First-principles data

- Ba2Bi (space group I4/mmm, no. 139): r2SCAN+rVV10 theoretical density 5.34 g cm⁻³, E_hull (compound itself excluded from the hull) 193 meV per atom, E_coh 3.17 eV per atom, total DOS at the Fermi energy 0.38 per eV per atom